DFT results

aminated (001)-oriented monoclinic HfO<sub>2</sub> with surface densities of 3.8 nm⁻² for bridging NH<sub>2</sub> and 3.8 nm⁻² for bridging OH, surface Hf atom (bonded to 6 O; 1.7 Å below the adsorbate-free surface's top heavy atom) beside reacted Sn(NMe2)4 (turned into C8H25N4Sn (with H from the slab, on Hf and N)), adsorbate coverage of 0.95 per nm² by r2SCAN ΔSCF on r2SCAN+rVV10 geometries (remark: its lab check passed, but had no case like this; the surface is metastable, as it has a lower form; its calibration, in a metal, may not carry over; other products may be lower; less sure for a transition metal in a compound) => BE(Hf 4f7/2) relative to E<sub>vac</sub> of the surface prior to adsorption (single-line experimental calibration) 20.36 eV